First-principles data

DFT (r2SCAN) run on α-NbO2 [I4_1/a] finished: r2SCAN BTE mean free path Λ_50 at 50% thermal conductivity accumulation at 300 K = 25.8 nm, τ_4ph⁻¹/τ_tot⁻¹ for heat-carrying modes (r2SCAN-BTE, T = 300 K) = 4.0 %
r2SCAN+U run on Pt2NiMgO6 [R3] finished: computed E_g = 2.29 eV
r2SCAN+U run on TaVO4 [I41/a] finished: shear modulus = 106 GPa, modulus of elasticity in tension = 275 GPa
r2SCAN, Reuss's bound at 300 K run on Mg2GeO4 [I-42d] finished: r2SCAN-calculated K_Reuss at 300 K = 100.8 GPa; vs measured: Mg2GeO4 (phase not stated): bulk modulus = 179 GPa
DFT-PBEsol run on AlSi2P [R3m] finished: calculated density = 2.32 g/cm³, signed distance to the hull of all other phases (positive above) = 71 meV per atom
r2SCAN, at 300 K with vibrations run on BiMg23La6 [Fm-3m] finished: equilibrium volume at 300 K (r2SCAN + phonons) = 27.07 Å³/atom
DFT (r2SCAN) run on CrSi2-type Al2W, (11-20) surface plane (remark: perhaps lowered by a distortion) finished: γ_surf = 1.84 J/m²
Meep, on r2SCAN run on Mo2ScB6 [R-3m] finished: photomask dense-line image contrast = 96.8 %, mask's best-focus shift between two pitches = 5.8 nm
Boltzmann equation in PET-MAD, on a structure that the potential relaxed and DFT didn't run on GeSiO4 [Cmmm], temperature: 300 finished: average lattice thermal conductivity at 300 K from the Boltzmann transport equation with a machine-learned potential = 49.30 W/mK, MLIP-BTE lattice thermal conductivity κ_L in the best-conducting direction at 300 K = 63.33 W/mK, κ_L along the lowest-κ direction at 300 K (MLIP, BTE) = 36.60 W/mK, lattice thermal conductivity anisotropy ratio κ_max/κ_min at 300 K (BTE, machine-learned potential) = 1.73, average isotopically pure lattice thermal conductivity at 300 K (BTE, machine-learning potential) = 51.64 W/mK, mean ratio of phonon linewidth to phonon frequency at 300 K from the Boltzmann equation with MLIP force constants = 0.71 %
DFT (r2SCAN) run on Ti3CN2 [Immm] finished: line resistivity at 8 nm linewidth and 300 K (square cross-section, r2SCAN) = 18.9 μΩ·cm
r2SCAN+rVV10 run on Nb9Ag8S17F [P6_3mc] finished: net spin moment = 0.00 μB per atom
DFT (r2SCAN) run on KPaO3 [R-3c], (01-12) surface finished: γ_surf = 0.91 J/m²